Simulation summary

bare W(110) surface, tetrakis(tert-butoxo)hafnium adsorbed on a full inhibitor layer of acetic acid (bound by AcOH → C2H3O2* + ½ H2; 7.4 per nm²), less one molecule per cell,, 10 Pa gas pressure, 1.48 nm² cell by transition-state theory on optB88-vdW//r²SCAN+rVV10 (remark: not checked against measurements; with estimated vibrations) => log10 of the equilibrium site occupancy (fraction of sites) by the intact molecule at 250 °C, neglecting reactions -9.3
In-Ga-Zn oxide (amorphous, 2:1:1 metal atomic ratio), In atom (neighbours O at 2.04, 2.11, 2.13, 2.16, 2.17 and 2.54 Å; nearest metal Zn at 3.16 Å; 3.64 Å from the defect) at an O vacancy (charge +2; the missing O was bonded to 1 In and 2 Ga; nearest metals Ga at 2.3 Å, In at 2.5 Å, Ga at 2.6 Å, In at 3.1 Å and In at 3.6 Å) by r2SCAN meta-GGA (remark: such values missed their lab check, which had only other elements; a learned potential made the glass) => ¹¹⁵In NQCC (C_Q) 250 MHz, electric-field-gradient (EFG) asymmetry η 0.63
gas-phase reaction e + InF2(NH2) → InF(NH2) + F⁺ + 2e by ωB97M-V//ωB97X-D3(BJ) (remark: not checked against measurements) => 0 K thermochemical threshold energy 22.07 eV
hydroxylated monoclinic ZrO2(001), with 7.5 bridging OH per nm², reaction O-HfCl3* + H2O → O-HfCl2(OH)* + HCl (co-reactant's ligand exchange; following O-H* + HfCl4 → O-HfCl3* + HCl; the grafted Hf is bonded to two O and one OH of the surface), 1.07 nm² cell by rev-vdW-DF2//r²SCAN+rVV10 (remark: r2SCAN+rVV10 missed its lab check on barriers; a higher saddle may lie on the way; a lower path may exist; other bonds change too; the barrier may be largely the molecule's release from another site) => activation barrier relative to the adsorbed state 0.97 eV, TS energy vs. separated reactants -0.13 eV, reverse activation barrier with an intermediate as starting state 0.83 eV, maximum uphill energy along the full pathway through desorption, from any state to any later one 1.08 eV
clean C54-TiSi2(001) surface, reaction Ru(tmm)(CO)3 → Ru(tmm)(CO)2* + CO* (Ru(tmm)(CO)3 = tricarbonyl(trimethylenemethane)ruthenium) at a full inhibitor layer of 3-hexyne (bound by hexyne → C6H9* + H*; 2.6 per nm²), less one molecule per cell,, 1.57 nm² surface unit cell by rev-vdW-DF2//r²SCAN+rVV10 (remark: not checked against measurements; other bonds change too; the slab has a lower form) => ΔE_rxn (separated reactants → adsorbed products) -1.31 eV
adsorbed 1,3-C6H8 (cyclohexadiene) on Ir(211), chd: 1,3-cyclohexadiene by rev-vdW-DF2 (remark: this method missed its lab check) => adsorption energy E_ads (negative = bound) -3.42 eV, formation energy w.r.t. CH4(g) + H2(g) 3.13 eV
amorphous Ga-Zn mixed oxide with a molar Ga-to-Zn ratio of 1:5, O atom (bonded to 1 Ga and 2 Zn; 3.55 Å from the defect) at an O vacancy holding two H (charge 0; as two H on metals; the missing O was bonded to 2 Ga and 1 Zn; nearest metals Ga at 1.7 Å, Zn at 1.9 Å, Ga at 2.9 Å, Zn at 3.4 Å and Zn at 3.6 Å) by HSE06 on r²SCAN geometries (remark: such values missed their lab check; a learned potential made the glass; includes a lasting rearrangement of the glass) => ¹⁷O C_Q 4.41 MHz
SiCl adlayer on Si-terminated NiSi2(111), 1.15 nm² surface supercell by r²SCAN+rVV10//rev-vdW-DF2 (remark: not checked against measurements) => mean energy of formation per adspecies at a surface density of 0.9 nm⁻², relative to SiH4(g), HCl(g) and H2(g) -0.80 eV, mean energy of formation per adspecies at a surface density of 3.5 nm⁻², relative to SiH4(g), HCl(g) and H2(g) -1.29 eV, mean energy of formation per adspecies at a surface density of 5.2 nm⁻², relative to SiH4(g), HCl(g) and H2(g) -1.33 eV, mean energy of formation per adspecies at a surface density of 10.4 nm⁻², relative to SiH4(g), HCl(g) and H2(g) -0.87 eV
Lu-doped tetragonal (P42/nmc) ZrO2 with Lu on 6.25% of cation sites and compensating vacancies on 1.56% of O sites, 0% biaxial strain relative to the polar phase's (001) plane, lowest-energy orientation for this phase, one Zr30Lu2O63 SQS cell by DFT-LDA (remark: not checked against measurements) => shortest edge length of the pseudo-cubic unit cell 5.026 Å, length of the middle pseudocubic axis 5.029 Å, length of the longest pseudocubic cell edge 5.215 Å
hydroxylated wurtzite ZnO(0001) carrying 5.6 μ-OH per nm², after 1.8 HCl per nm² were adsorbed, surface unit cell of 1.08 nm² by r²SCAN+rVV10 (remark: a rebuilt layer, which a real surface needn't reach; the polar slab has an unscreened field) => no. of broken back bonds (whole cell) 6
PdNbSi in Pnma, at the r2SCAN equilibrium geometry, lattice constants ordered b < a < c by LAK + Boltzmann transport with a constant mean free path (remark: not checked against measurements) => transverse ordinary magnetoresistance Δρ/ρ0 (three-axis mean, B × mean free path = 100 T·nm) 2.5 %, transverse ordinary magnetoresistance Δρ/ρ0 (three-axis mean, B × mean free path = 1000 T·nm) 64 %, orbital contribution to the longitudinal magnetoresistance at Bλ = 100 T nm, averaged over x, y and z 1.7 %, orbital contribution to the longitudinal magnetoresistance at Bλ = 1000 T nm, averaged over x, y and z 29 %
diamond cubic elemental silicon in Fd-3m, technetium interstitial defect (Tc_i), charge -1, spin 1, about Td symmetry, nucleus: Si with 4 Si at 2.31 to 2.38 Å and 1 Tc at 2.46 Å, 2.46 Å from the atom with the most spin, mean of 4 alike by r²SCAN on HSE06 geometries (remark: sensitive to the k-mesh) => ∫(ρ↑ − ρ↓) dV over the atom's Voronoi cell 0.149 electrons
a Ga dangling bond (backed by two As and one O) near the interface of Al2O3 on Ga-terminated GaAs(001), 0.8 Å into the GaAs from interface 1, the upper cation-terminated (001) face of GaAs against Al2O3, total charge 0, reaction: Ga-H → H in one of that atom's back bonds by r2SCAN meta-GGA (remark: one path at one site in one model; only H's modes are counted; not checked against measurements) => ZPE correction to the forward barrier (H) -0.049 eV, zero-point energy of the transition state minus that of the reactant state, with deuterium -0.034 eV, ΔZPE‡_rev (H) -0.044 eV, zero-point energy correction to the reverse barrier for deuterium -0.031 eV, zero-point energy contribution to ΔE of reaction, with hydrogen -0.004 eV, reaction ZPE change, products minus reactants, with D -0.003 eV
reaction WF5(g) → WF4(g) + F(g) by PBE0-D3(BJ)//ωB97X-D3(BJ) (remark: not checked against measurements) => BDE(0 K) 4.69 eV
a-InGaZnO4 at a low density of 5.53 g/cm³, O atom (bonded to 2 In, 1 Ga and 1 Zn at 1.90 to 2.26 Å), no defects, quench #7 by LAK on r²SCAN geometries (remark: such values missed their lab check; a learned potential made the glass) => ¹⁷O C_Q 3.44 MHz
gas-phase reaction AsH2(CF3) → AsH + CHF3 by r²SCAN-D4//PBE0-D3(BJ) (remark: not checked against measurements) => ΔH_298K for the reaction 117.4 kJ mol⁻¹